First-principles data

At the DFT-PBEsol level, Nb18CrGa11 (C2) shows a volume of 16.4 Å³/atom.
At the DFT (r2SCAN) level, CuHg2AlS4 (I-42m) shows a volume of 21.9 Å³/atom.
According to r2SCAN+rVV10, Bi2AsTe (R-3m) has a volume of 29.8 Å³/atom.
At the DFT (r2SCAN) level, Na3AgSe2 (Ibam) shows a volume of 26.0 Å³/atom.
According to DFT (r2SCAN), ThCu4Au (F-43m) has a volume of 15.6 Å³/atom.
According to DFT (r2SCAN), La2AgSe (Cmcm) has a volume of 29.1 Å³/atom.
At the r2SCAN+rVV10 level, Nd6Ge3Se14 (P3) shows a volume of 25.6 Å³/atom.
According to DFT (r2SCAN), AuAs2 (C2/c) has a volume of 21.9 Å³/atom.